Computed values

Sc4AuCu3 (P4/mmm); DFT-PBEsol (remark: without LO-TO splitting); highest phonon wavenumber at q = 0 (without LO–TO splitting) 251 cm⁻¹
tetragonal SnGeO<sub>4</sub> (#119); PET-OMat-S (machine-learned potential); volume 12.6 Å^3/atom